First-principles data

rev-vdW-DF2 predicts that MgH2 (space group Cmce) has a magnetization M of 0.00 μ_B/atom.
r2SCAN predicts that tetragonal Li<sub>5</sub>Ag<sub>2</sub>As (space group P4/mmm, no. 123) has a magnetization M of 0.07 μ_B/atom.
r2SCAN gives cubic LuNiAs (space group F-43m, no. 216) a magnetization M of 0.00 μ_B/atom.
r2SCAN predicts that K6Ta3Nb3O12(BO3)4 (space group Pmc21) has a magnetization M of 0.00 μ_B/atom.
r2SCAN+rVV10 gives orthorhombic Nb<sub>5</sub>SiSb<sub>2</sub> (space group Pnma, no. 62) a magnetization M of 0.00 μ_B/atom.
r2SCAN gives tetragonal lead zirconate titanate 50/50 (space group P4mm, no. 99) a magnetization M of 0.00 μ_B/atom.
r2SCANh predicts that triclinic AsNaP2S6 (space group P1, #1) has a magnetization M of 0.00 μ_B/atom.
r2SCAN+rVV10 gives rhombohedral Ga<sub>3</sub>AsSe<sub>3</sub> (space group R3m, no. 160) a magnetization M of 0.00 μ_B/atom.
r2SCAN+U predicts that monoclinic Cs<sub>2</sub>SrVO<sub>4</sub> (space group P2<sub>1</sub>/m, no. 11) has a magnetization M of 0.00 μ_B/atom.
r2SCAN gives rhombohedral Ti<sub>4</sub>VCN<sub>4</sub> (space group R3m, no. 160) a magnetization M of 0.00 μ_B/atom.
r2SCAN+rVV10 gives InSn3Sb (space group Cc) a magnetization M of 0.00 μ_B/atom.
r2SCAN predicts that trigonal TiNb<sub>2</sub>O<sub>6</sub> (space group P321, no. 150) has a magnetization M of 0.22 μ_B/atom.